First-principles data

CO2* dissociation to CO* + O* on O/Rh(111) with an initial coverage of 9.9 O atoms/nm², cell cross-section 1.01 nm^2
functional: harmonic transition-state theory on optB88-vdW//rev-vdW-DF2
remark: the same calculation in rev-vdW-DF2 missed its lab check on clean surfaces' barriers; the layer rearranges into a higher form than its reference, and a lower one may exist; the search may have missed a lower arrangement of the layer
log10 of the forward rate constant in s⁻¹ at 200 °C: -14.1
log10 of the forward rate constant in s⁻¹ at 300 °C: -9.8
log10 of the forward rate constant in s⁻¹ at 400 °C: -6.7
log10 of the reverse rate constant in s⁻¹ at 300 °C, per site at unit coverages: 4.9
common logarithm of the reaction probability per surface collision from the gas phase at 300 °C, layer blocking not included: -21.3

MoF2* + H* → MoF* + HF* on the Si-terminated (10-11) surface of hexagonal MoSi2
functional: harmonic transition-state theory on rev-vdW-DF2
remark: this method missed its lab check on barriers; the saddle is only one stage's, and another may be higher; DFT didn't follow the whole path
base-10 logarithm of the per-site forward rate constant in s⁻¹ at 200 °C and unit coverages: -0.5
base-10 logarithm of the per-site forward rate constant in s⁻¹ at 300 °C and unit coverages: 2.1
base-10 logarithm of the per-site forward rate constant in s⁻¹ at 400 °C and unit coverages: 3.9
log10 of the reverse rate constant in s⁻¹ at 300 °C, per site at unit coverages: 8.9